gaseous PtOCl2, name: dichlorooxoplatinum; binary-encounter-Bethe (BEB) theory on Hartree-Fock orbitals with an ωB97M-V threshold (remark: not checked against measurements; its ionization threshold is unsure; Hartree-Fock's electronic state may differ from DFT's; a ground state's spin is unsure); total electron impact ionisation cross-section at 12 eV 0.0741 Å²; total electron impact ionisation cross-section at 15 eV 1.07 Å²; total electron impact ionisation cross-section at 20 eV 3.54 Å²; total electron impact ionisation cross-section at 30 eV 7.29 Å²; total electron impact ionisation cross-section at 50 eV 10.6 Å²; total electron impact ionisation cross-section at 70 eV 11.5 Å²
isolated system of one neutral rhodium atom and one neutral gold atom, most stable electronic state found, E = 0 for the dissociated atoms; scalar-relativistic r²SCAN (remark: not checked against measurements); V(r = 0.4 Å) 7984.4 eV; V(r = 0.45 Å) 5546.7 eV; V(r = 0.5 Å) 3959.5 eV; V(r = 0.6 Å) 2170.4 eV; V(r = 0.7 Å) 1250.0 eV; V(r = 0.8 Å) 730.2 eV
HfO$_{2}$, tetragonal, S.G. P42/nmc, 6.25% of cation sites occupied by Si, Hf$_{30}$Si$_{2}$O$_{64}$ SQS supercell, one configuration, matched to the polar phase's (111) plane at -3% biaxial strain, own lowest-energy orientation; HSE06 on r²SCAN+rVV10 geometries (remark: the same calculation in r2SCAN+rVV10 missed its lab check; the monoclinic phase is strongly distorted; the tetragonal cell is distorted, and is tetragonal only on average); energy with respect to the monoclinic-phase film -30.0 meV per formula unit
GaSb-I, Ni at an interstitial site; hybrid DFT (HSE06) (remark: a lower state may be missing; a further charge may be stable; this method missed its lab check); maximum stable charge state 1 e; minimum stable charge state 0.00 e
alpha-N$_{4}$Si$_{3}$, Y-on-Si substitution, Wyckoff position 6c, coordinated by 4 N at an average distance of 1.74 Å, most favourable growth conditions, Δμ_Y = -3.22 eV and Δμ_Si = -1.6 eV relative to the elemental phases; r²SCAN with HSE06 band edges (remark: not converged with the cell's size; an unsure finite-size correction; not checked against measurements); defect formation energy of the +3 charge state for E$_{F}$ at the valence band edge 3.72 eV
gaseous RuCl2(NH2)⁺, triplet, cation of: amidodichlororuthenium; ωB97M-V//ωB97X-D3(BJ); E$_{elec}$(S = 2) − E$_{elec}$(S = 1) 0.37 eV
amorphous In-Ga-Zn-O (In:Ga:Zn = 1:3:6), O vacancy (charge +1; the missing O was bonded to 1 Ga and 3 Zn; nearest metals Ga at 1.6 Å, Zn at 2.0 Å, Zn at 2.0 Å, Zn at 2.6 Å and Zn at 3.5 Å); LAK on r²SCAN geometries (remark: not checked against measurements; a learned potential made the glass; this form is never the stable one in HSE06); standard deviation σ of the entire In, Ga and H hyperfine pattern in ESR 68.4 mT; rms width of the whole ESR spectrum from In, Ga and H hyperfine coupling with the dominant nucleus omitted 3.0 mT; spin delocalization (participation ratio, fraction of the ~150-atom cell) 0.046
In-substituted Ga$_{0.75}$Sc$_{0.25}$N in the zinc blende structure, with an In cation site fraction of 4.17%, zero stress, one Ga$_{34}$Sc$_{12}$In$_{2}$N$_{48}$ special quasirandom structure (SQS); DFT (LDA) (remark: not checked against measurements); cell length a 4.563 angstrom
C at the Σ5 (310)[001] symmetric tilt grain boundary of Cu (fcc), interstitial solute, N/A = 2.47 nm⁻²; PBEsol + Landauer transport (remark: the same calculation in r2SCAN missed its lab check on pure metals' clean boundaries); added area-specific resistance vs. the undoped boundary 0.328 fΩ m²; ASR (area-specific resistance) 0.479 fΩ m²; electron reflection coefficient R (mean) 35.5 %; area-normalised Landauer conductance, G/A 0.7399 ×10¹⁵ S/m²
Si(100)-(2×1) slab fully Cl-capped at the dimers, one Cl per dimer atom, etch step (*Si)SiCl3 + *Si-Cl → *Si-*Si + SiCl4(g), where the two that stay were already bonded before the step (SiCl4 leaving, with a neighbour's Cl; once the site has reacted with 2 HCl), 1.18 nm² surface cell; r²SCAN+rVV10 (remark: this method missed its lab check on barriers; includes the strain of a crowded layer); activation energy barrier 1.52 eV; reverse activation barrier relative to the adsorbed products 0.76 eV
extra In atom in FSG dielectric (SiOF) (7% F), mean of per-cell minimum-energy sites; HSE06 on r²SCAN geometries (remark: not checked against measurements; the glass is a bond-switching model); ε(+/3+) − E$_{v}$ 0.53 eV; ε(0/+) − E$_{v}$ 6.12 eV
titanium incorporated at one Si lattice site 1.9 Å beneath the TaSi$_{2}$(10$\bar{1}$2) surface (Si-terminated); r²SCAN+rVV10 on rescaled rev-vdW-DF2 geometries (remark: the same calculation in rev-vdW-DF2 missed its lab check on pure metals); substitution energy of Ti for Si relative to bulk Ti and bulk Si 1.00 eV; energy of the impurity at this site relative to the same kind of site 4.2 Å deep (negative means more stable here) 0.07 eV
SiClI$_{3}$(ads) on Mo$_{3}$Si(110) with Si termination; r²SCAN+rVV10//rev-vdW-DF2 (remark: the same calculation in rev-vdW-DF2 missed its lab check; some starts fell apart, so it may be short-lived); surface binding energy of the adsorbate, E$_{b}$ (negative if bound) -2.34 eV; E$_{f}$ (vs. HCl(g), SiH$_{4}$(g), HI(g), H$_{2}$(g)) -5.20 eV
amorphous In-Zn-O with In:Zn = 1:1, O atom (bonded to 1 In and 3 Zn at 1.98 to 2.11 Å), quenched sample no. 3, free of defects; LAK on r²SCAN geometries (remark: such values missed their lab check; a learned potential made the glass; the sign means little, as η is near 1); ¹⁷O NMR quadrupolar coupling parameter C_Q -2.27 MHz
Mg/Ta co-substituted wurtzite AlN with cation-site fractions of 16.7% Mg and 8.33% Ta, (0001) epitaxial film, -2% biaxial strain, alloy modeled by one Al$_{36}$Mg$_{8}$Ta$_{4}$N$_{48}$ SQS, polarization reversal of 48 formula units along the lowest path found without constraints; HSE06 on r²SCAN+rVV10 geometries; computed E$_{gap}$ (at the transition state) 2.91 eV
amorphous In-Zn-O with In:Zn = 2:1, O atom (bonded to 2 In and 2 Zn; 3.16 Å from the defect) at an O vacancy (charge +2; the missing O was bonded to 1 In and 3 Zn; nearest metals Zn at 2.0 Å, Zn at 2.0 Å, Zn at 2.3 Å, In at 2.7 Å and In at 3.3 Å); DFT (r2SCAN) (remark: such values missed their lab check; a learned potential made the glass); ¹⁷O NMR quadrupolar coupling parameter C_Q 0.90 MHz; quadrupolar asymmetry parameter η$_{Q}$ 0.61